Computed values

crystal; space group; system; method; result; observed
hexagonal ZnAl₂B₆; P6/mmm; (0001)-oriented surface; r2SCAN+rVV10; work function 4.79 eV; -
orthorhombic Rb₃Au₇; Cmmm; -; r²SCAN; formation energy -0.31 eV/atom; -
trigonal In₂Se; P3̄m1; -; optB86b-vdW; "density 6.16 g/cm³; energy above competing phases 10 meV/atom; states at Fermi level 0.29 per eV per atom"; In2Se (phase not stated): density 6.17 g/cm³
tetragonal MgCdGe₂As₄; I4̄; -; r2SCAN+rVV10; "density 4.90 g/cm³; energy above competing phases 6 meV/atom; cohesive energy 3.18 eV/atom"; -
monoclinic HgSi₂O₅; P2₁/c; -; r²SCAN; magnetic moment 0.00 μB/atom; -
cubic ZnSc₇N₈; Fm3̄m; -; r²SCAN; "shear modulus 130 GPa; Young's modulus 322 GPa"; -
hexagonal W₃Re₄Ir; P6̄m2; -; r²SCAN; "density 20.49 g/cm³; cohesive energy 7.56 eV/atom; states at Fermi level 0.93 per eV per atom"; -
rhombohedral LiCuS; R3̄m; -; r2SCAN+D4; density 3.98 g/cm³; -
alpha-GeSe; Pnma; carriers: electrons; HSE; "least vertical distance from the electrons' band to the next, near its edge, in HSE06, up to 5 eV 0.92 eV; ratio of the heaviest to the lightest electron mass within the layers in HSE06 5.4; electron mass in the lightest direction within the layers in HSE06 0.11 mₑ"; -
triclinic Ti₂O₃(TeO₃); P1; -; r2SCAN+rVV10; "density 4.64 g/cm³; cohesive energy 5.87 eV/atom"; -
rhombohedral CdZnSeS; R3m; -; PBEsol, with HSE06's band energies; "acoustic phonons' share of the electrons' resistance, to the nearest 5% 0.00 %; momentum relaxation time of electrons 56 fs; electron mobility from full matrix elements, along the best axis 590 cm²/(V s); size of the Seebeck coefficient with 10¹⁸ electrons per cm³, by that model 220 μV/K; electrons' density-of-states mass on HSE06's bands 0.15 mₑ; electron mobility in the basal plane, where the crystal is tetragonal, trigonal or hexagonal 590 cm²/(V s)"; -
tetragonal Zr₂CO; I4₁/amd; -; r²SCAN; formation energy -1.93 eV/atom; -